AM05 run on orthorhombic ordered Ga0.2Al0.8P0.2As0.8 (010) surface (space group No. 44), film 10.0 angstroms in thickness finished: IP = 5.18 eV
r2SCAN run on tetragonal intermetallic Fe2CoNi4 (110) surface (space group No. 139), film 7.0 angstroms in thickness finished: specific surface energy = 2.47 J m-2
r2SCAN run on monoclinic intermetallic Ni7Zn3 (010) surface (space group No. 12), film 7.2 angstroms in thickness (remark: doubtful) finished: specific surface energy = 2.10 J m-2
r2SCAN run on monoclinic Sn2Ge4SeTe5 (space group No. 6), neutral tellurium vacancy (site 3 of 5), 24 atoms/cell finished: mean radial displacement of the defect's first coordination shell (positive outward) = -0.155 Å, max. displacement of host atoms = 1.628 Å